a single Ru adatom on one layer of pseudomorphic Cu on Pt(111) | transition-state theory on r2SCAN+rVV10 (remark: not checked against measurements; the search for paths was incomplete; the adatom is metastable, as it's lower once it enters or rearranges the surface; it's partly embedded in the top layer; functionals disagree on its spin; the added element's arrangement is assumed; the prefactor is assumed, and may be tenfold off; only a scale, as the barrier is under 3 kT) | rate constant kex(25 °C) per path for exchange with a surface atom: 3.9e+11 s⁻¹ | rate constant kex(100 °C) per path for exchange with a surface atom: 6.1e+11 s⁻¹ | rate constant kex(250 °C) per path for exchange with a surface atom: 1e+12 s⁻¹ | rate constant kex(400 °C) per path for exchange with a surface atom: 1.4e+12 s⁻¹
one Ni adatom on strained Au(111) (εxx = εyy = +3%) | transition-state theory on r2SCAN+rVV10 (remark: not checked against measurements; functionals disagree on its spin; the prefactor is assumed, and may be tenfold off) | rate constant kex(25 °C) per path for exchange with a surface atom: 3.5e+07 s⁻¹ | rate constant kex(100 °C) per path for exchange with a surface atom: 3.6e+08 s⁻¹ | rate constant kex(250 °C) per path for exchange with a surface atom: 5.1e+09 s⁻¹ | rate constant kex(400 °C) per path for exchange with a surface atom: 2.3e+10 s⁻¹
a single W adatom on Mo(110) with Ir in a quarter of its top layer | transition-state theory on PBEsol with r2SCAN+rVV10's prefactor (remark: not checked against measurements; the added element's arrangement is assumed; the prefactor is assumed, and may be tenfold off) | rate constant kex(25 °C) per path for exchange with a surface atom: 2.4e-16 s⁻¹ | rate constant kex(100 °C) per path for exchange with a surface atom: 1e-10 s⁻¹ | rate constant kex(250 °C) per path for exchange with a surface atom: 0.00027 s⁻¹ | rate constant kex(400 °C) per path for exchange with a surface atom: 1.0 s⁻¹
single Re atom adsorbed on Cu(110) | transition-state theory on RPBE with r2SCAN+rVV10's prefactor (remark: the same calculation in r2SCAN+rVV10 missed its lab check on barriers; the adatom is metastable, as it's lower once it enters or rearranges the surface; functionals disagree on its spin; the prefactor is assumed, and may be tenfold off; only a scale, as the barrier is under 3 kT) | rate constant kex(25 °C) per path for exchange with a surface atom: 1.8e+11 s⁻¹ | rate constant kex(100 °C) per path for exchange with a surface atom: 3.2e+11 s⁻¹ | rate constant kex(250 °C) per path for exchange with a surface atom: 6.3e+11 s⁻¹ | rate constant kex(400 °C) per path for exchange with a surface atom: 9.2e+11 s⁻¹
Co monomer on Ta(110) with a quarter of the first-layer atoms replaced by Cu | transition-state theory on PBEsol with r2SCAN+rVV10's prefactor (remark: not checked against measurements; may be too low, as the atom has already sunk at this saddle; the adatom is metastable, as it's lower once it enters or rearranges the surface; functionals disagree on its spin; the added element's arrangement is assumed; the prefactor is assumed, and may be tenfold off) | rate constant kex(25 °C) per path for exchange with a surface atom: 1.4e+06 s⁻¹ | rate constant kex(100 °C) per path for exchange with a surface atom: 3e+07 s⁻¹ | rate constant kex(250 °C) per path for exchange with a surface atom: 9.4e+08 s⁻¹ | rate constant kex(400 °C) per path for exchange with a surface atom: 6.4e+09 s⁻¹
single Ir atom adsorbed on Mg(0001) | transition-state theory on RPBE (remark: the same calculation in r2SCAN+rVV10 missed its lab check on barriers; the adatom is metastable, as it's lower once it enters or rearranges the surface; the prefactor is assumed, and may be tenfold off; only a scale, as the barrier is under 3 kT) | rate constant kex(250 °C) per path for exchange with a surface atom: 8e+11 s⁻¹ | rate constant kex(400 °C) per path for exchange with a surface atom: 1.8e+12 s⁻¹
Cu monomer on Al(111) with a quarter of the first-layer atoms replaced by Bi | transition-state theory on r2SCAN+rVV10 (remark: not checked against measurements; the adatom is metastable, as it's lower once it enters or rearranges the surface; the adatom is partly embedded, or the surface buckles under it; the added element's arrangement is assumed; the prefactor is assumed, and may be tenfold off) | rate constant kex(25 °C) per path for exchange with a surface atom: 2e+11 s⁻¹